Formula, Symmetry, System, Theory, Remark, Result
diamond cubic silicon, -, "Ir on a lattice site, total spin moment of 0 μB in the +1 charge state and 1 μB in the 0 charge state", HISS + one-dimensional multiphonon theory with HSE06 coupling, "from an extrapolated curve; other routes probably dominate; such values missed their lab check badly, and real capture can be far faster", "electron capture cross section by direct multiphonon emission at 300 K for the defect in charge state +1 7.9e-20 cm²; σp (direct multiphonon, 300 K, q = 0) 1.4e-22 cm²"
4H-silicon carbide, P6_3mc, "defect pair of an O substitutional on C and a missing C atom, at the h site of C and the k site of C, spin moment 1 μB in charge state +1 and 0 μB in charge state 0", HSE06 + one-dimensional multiphonon theory, "other routes probably dominate; such values missed their lab check badly, and real capture can be far faster", "electron capture cross section by direct multiphonon emission at 300 K for the defect in charge state +1 8.3e-19 cm²; electron capture cross section by direct multiphonon emission at 150 K for the defect in charge state +1 6.9e-19 cm²; electron capture cross section by direct multiphonon emission at 450 K for the defect in charge state +1 1.5e-18 cm²; direct multiphonon rate coefficient for electron capture at T = 300 K into the defect with initial charge q = +1 1.6e-11 cm³/s; activation energy of the electron capture cross-section near 300 K, charge state +1 0.03 eV"